{"formula": "calcium indium sulfide", "sg": "P-3m1", "case": "gap: HSE06, wavelength: 589, thickness: 500", "xc": "r2SCAN+rVV10 with independent particles and HSE06's gap", "polarization-dependent absorption edge shift [eV]": 0.25, "absorption coefficient at 589 nm [per μm]": 0.65, "theoretical maximum solar cell efficiency for a film 500 nm thick [%]": 17.7, "ion-clamped dielectric constant within the independent-particle approximation (IPA)": 5.23}